* orthorhombic HfNi5 (Cmmm), -1.5% biaxial strain in the (100) plane: r2SCAN+SOC (remark: doubtful: the average over energy may be far from the value at the Fermi level itself, and can even change the other way) density of states within about 0.2 eV of the Fermi level 0.990 states/eV per atom
* Ti3Te5Se (R3): BEEF-vdW volume 28.0 Å³/atom